Computed values

[r2SCAN] As2ScZr (R-3m), spin-orbit: if heavy: r2SCAN resistivity of a square wire of width 8 nm at 300 K, including any spin-orbit correction = 41.4 μΩ cm
[r2SCAN] CsCl-type AlRh: r2SCAN resistivity of a square wire of width 8 nm at 300 K, including any spin-orbit correction = 35.8 μΩ cm, Drude relaxation time at 300 K = 46.8 fs, r2SCAN Ziman electron-phonon resistivity at 77 K, SOC-corrected where applicable = 0.48 μΩ cm, ħω_p (r²SCAN) = 4.97 eV, (1/ρ)(dρ/dT) of the phonon-limited resistivity at 300 K in r2SCAN with any SOC correction = 0.391 % per K, ρ_max/ρ_min over directions (r2SCAN, SOC-corrected where applicable) = 1.00
[r2SCAN] La4Cu3O4S4 (I-42m): r2SCAN resistivity of a square wire of width 8 nm at 300 K, including any spin-orbit correction = 105.8 μΩ cm, r2SCAN Drude scattering time τ of electrons at 300 K, including any SOC correction = 18.6 fs, r2SCAN Ziman electron-phonon resistivity at 77 K, SOC-corrected where applicable = 16.34 μΩ cm, Drude plasma energy at the r2SCAN level, with any correction for the spin-orbit interaction = 1.59 eV, temperature coefficient of resistivity (TCR) due to electron-phonon scattering at 300 K = 0.367 % per K, ρ_max/ρ_min over directions (r2SCAN, SOC-corrected where applicable) = 4.64
[r2SCAN] MoP (P-6m2): r2SCAN resistivity of a square wire of width 8 nm at 300 K, including any spin-orbit correction = 17.2 μΩ cm, r2SCAN Drude scattering time τ of electrons at 300 K, including any SOC correction = 14.5 fs, phonon contribution to the electrical resistivity at 77 K (Ziman formula) = 0.96 μΩ cm, Drude plasma energy at the r2SCAN level, with any correction for the spin-orbit interaction = 5.51 eV, (1/ρ)(dρ/dT) of the phonon-limited resistivity at 300 K in r2SCAN with any SOC correction = 0.411 % per K, ρ_max/ρ_min over directions (r2SCAN, SOC-corrected where applicable) = 1.38
[r2SCAN] Ca2InPd2 (C2/c): r2SCAN resistivity of a square wire of width 8 nm at 300 K, including any spin-orbit correction = 39.5 μΩ cm, r2SCAN Drude scattering time τ of electrons at 300 K, including any SOC correction = 28.1 fs, r2SCAN Ziman electron-phonon resistivity at 77 K, SOC-corrected where applicable = 3.85 μΩ cm, Drude plasma energy at the r2SCAN level, with any correction for the spin-orbit interaction = 2.95 eV, (1/ρ)(dρ/dT) of the phonon-limited resistivity at 300 K in r2SCAN with any SOC correction = 0.349 % per K, ρ_max/ρ_min over directions (r2SCAN, SOC-corrected where applicable) = 2.43
[r2SCAN] C4NbZr3 (R-3m): r2SCAN resistivity of a square wire of width 8 nm at 300 K, including any spin-orbit correction = 59.2 μΩ cm, r2SCAN Drude scattering time τ of electrons at 300 K, including any SOC correction = 7.4 fs, r2SCAN Ziman electron-phonon resistivity at 77 K, SOC-corrected where applicable = 3.65 μΩ cm, Drude plasma energy at the r2SCAN level, with any correction for the spin-orbit interaction = 4.24 eV, temperature coefficient of resistivity (TCR) due to electron-phonon scattering at 300 K = 0.447 % per K, ρ_max/ρ_min over directions (r2SCAN, SOC-corrected where applicable) = 1.03
[r2SCAN] Ca3Ga4 (Immm): r2SCAN resistivity of a square wire of width 8 nm at 300 K, including any spin-orbit correction = 40.5 μΩ cm, r2SCAN Drude scattering time τ of electrons at 300 K, including any SOC correction = 8.5 fs, r2SCAN Ziman electron-phonon resistivity at 77 K, SOC-corrected where applicable = 8.75 μΩ cm, Drude plasma energy at the r2SCAN level, with any correction for the spin-orbit interaction = 3.50 eV, (1/ρ)(dρ/dT) of the phonon-limited resistivity at 300 K in r2SCAN with any SOC correction = 0.352 % per K, ρ_max/ρ_min over crystal directions = 3.97
[r2SCAN] LaMg4Ni (Pmma): r2SCAN resistivity of a square wire of width 8 nm at 300 K, including any spin-orbit correction = 46.4 μΩ cm, r2SCAN Drude scattering time τ of electrons at 300 K, including any SOC correction = 10.3 fs, r2SCAN Ziman electron-phonon resistivity at 77 K, SOC-corrected where applicable = 7.85 μΩ cm, Drude plasma energy at the r2SCAN level, with any correction for the spin-orbit interaction = 3.34 eV, (1/ρ)(dρ/dT) of the phonon-limited resistivity at 300 K in r2SCAN with any SOC correction = 0.354 % per K, ρ_max/ρ_min over directions (r2SCAN, SOC-corrected where applicable) = 1.79
[r2SCAN] Ag2In4Sc (P4/mmm): r2SCAN resistivity of a square wire of width 8 nm at 300 K, including any spin-orbit correction = 36.2 μΩ cm, r2SCAN Drude scattering time τ of electrons at 300 K, including any SOC correction = 11.1 fs, r2SCAN Ziman electron-phonon resistivity at 77 K, SOC-corrected where applicable = 3.44 μΩ cm, Drude plasma energy at the r2SCAN level, with any correction for the spin-orbit interaction = 5.12 eV, temperature coefficient of resistivity (TCR) due to electron-phonon scattering at 300 K = 0.347 % per K, ρ_max/ρ_min over directions (r2SCAN, SOC-corrected where applicable) = 1.19
[r2SCAN] V7Pd (Im-3m), spin-orbit: if heavy: r2SCAN resistivity of a square wire of width 8 nm at 300 K, including any spin-orbit correction = 46.0 μΩ cm
[r2SCAN] ZrMoGe (Pnma): r2SCAN resistivity of a square wire of width 8 nm at 300 K, including any spin-orbit correction = 55.0 μΩ cm, r2SCAN Drude scattering time τ of electrons at 300 K, including any SOC correction = 13.8 fs, r2SCAN Ziman electron-phonon resistivity at 77 K, SOC-corrected where applicable = 5.10 μΩ cm, ħω_p (r²SCAN) = 2.99 eV, (1/ρ)(dρ/dT) of the phonon-limited resistivity at 300 K in r2SCAN with any SOC correction = 0.372 % per K, ρ_max/ρ_min over directions (r2SCAN, SOC-corrected where applicable) = 1.68
[r2SCAN] NbSiZr (Pnma): r2SCAN resistivity of a square wire of width 8 nm at 300 K, including any spin-orbit correction = 38.9 μΩ cm, r2SCAN Drude scattering time τ of electrons at 300 K, including any SOC correction = 14.0 fs, phonon contribution to the electrical resistivity at 77 K (Ziman formula) = 4.24 μΩ cm, Drude plasma energy at the r2SCAN level, with any correction for the spin-orbit interaction = 3.03 eV, (1/ρ)(dρ/dT) of the phonon-limited resistivity at 300 K in r2SCAN with any SOC correction = 0.388 % per K, ρ_max/ρ_min over directions (r2SCAN, SOC-corrected where applicable) = 2.24
[r2SCAN] ZrCuCd2 (I4/mmm): r2SCAN resistivity of a square wire of width 8 nm at 300 K, including any spin-orbit correction = 42.2 μΩ cm, r2SCAN Drude scattering time τ of electrons at 300 K, including any SOC correction = 12.8 fs, r2SCAN Ziman electron-phonon resistivity at 77 K, SOC-corrected where applicable = 4.53 μΩ cm, Drude plasma energy at the r2SCAN level, with any correction for the spin-orbit interaction = 4.01 eV, temperature coefficient of resistivity (TCR) due to electron-phonon scattering at 300 K = 0.350 % per K, ρ_max/ρ_min over directions (r2SCAN, SOC-corrected where applicable) = 1.08
[r2SCAN] Ca2MgSr (P4mm): r2SCAN resistivity of a square wire of width 8 nm at 300 K, including any spin-orbit correction = 28.1 μΩ cm, r2SCAN Drude scattering time τ of electrons at 300 K, including any SOC correction = 19.1 fs, phonon contribution to the electrical resistivity at 77 K (Ziman formula) = 2.92 μΩ cm, Drude plasma energy at the r2SCAN level, with any correction for the spin-orbit interaction = 4.07 eV, (1/ρ)(dρ/dT) of the phonon-limited resistivity at 300 K in r2SCAN with any SOC correction = 0.350 % per K, ρ_max/ρ_min over directions (r2SCAN, SOC-corrected where applicable) = 1.10
[r2SCAN] Al7MgSr2 (P-4m2): r2SCAN resistivity of a square wire of width 8 nm at 300 K, including any spin-orbit correction = 33.6 μΩ cm, r2SCAN Drude scattering time τ of electrons at 300 K, including any SOC correction = 21.3 fs, r2SCAN Ziman electron-phonon resistivity at 77 K, SOC-corrected where applicable = 2.47 μΩ cm, Drude plasma energy at the r2SCAN level, with any correction for the spin-orbit interaction = 3.68 eV, (1/ρ)(dρ/dT) of the phonon-limited resistivity at 300 K in r2SCAN with any SOC correction = 0.374 % per K, ρ_max/ρ_min over directions (r2SCAN, SOC-corrected where applicable) = 7.18
[r2SCAN] CsCl-type AgSc: r2SCAN resistivity of a square wire of width 8 nm at 300 K, including any spin-orbit correction = 27.2 μΩ cm, r2SCAN Drude scattering time τ of electrons at 300 K, including any SOC correction = 8.3 fs, r2SCAN Ziman electron-phonon resistivity at 77 K, SOC-corrected where applicable = 4.23 μΩ cm, Drude plasma energy at the r2SCAN level, with any correction for the spin-orbit interaction = 5.37 eV, temperature coefficient of resistivity (TCR) due to electron-phonon scattering at 300 K = 0.346 % per K, ρ_max/ρ_min over directions (r2SCAN, SOC-corrected where applicable) = 1.00